Calculated properties

We ran HSE06 ΔSCF on a Si atom (bonded to 4 Si at 2.33 to 2.44 Å; 1.3 Å from the defect's centre; 1.5 Å into the Si from the interface) at an O vacancy (charge 0; 0.9 Å into the Si from the interface) in a stack of SiO₂ on (001) silicon (model 2) (remark: atoms' shifts narrowly missed their lab check; one small model of the interface; the frozen core made Si's shifts 12% too large in test molecules) and found that its BE(Si 2p) − mean BE(Si 2p inside defect-free Si) is -0.15 eV.